- Y6N5F, slab cut parallel to the (010) plane, ~10 Å thick ({110} of the parent cubic lattice): DFT-PBEsol vacuum work function 2.95 eV
- Zr2AuB2(110) slab (Cmmm), film 6.1 angstroms in thickness: MVS vacuum work function 3.07 eV
- Ca3PtAl3Sn2(10-10) slab (P-62m), film 18.8 angstroms in thickness: HISS+SOC vacuum work function 3.39 eV
- LaYAgCu(110) slab (F-43m), film 12.7 angstroms in thickness: DFT-PBEsol vacuum work function 3.02 eV